Calculated properties

LAK on r2SCAN geometries gives an In atom (bonded to 5 O; to 6 O without the defect; 2.47 Å from the defect) at an O vacancy (charge 0; the missing O was bonded to 3 In and 1 Zn; nearest metals Zn at 1.6 Å, In at 2.0 Å, In at 2.3 Å, In at 2.5 Å and Zn at 3.0 Å) in am-InGaZnO$_{4}$ (remark: such values missed their lab check, which had only other elements; a learned potential made the glass) a QCC C_Q for In-115 of 188 MHz.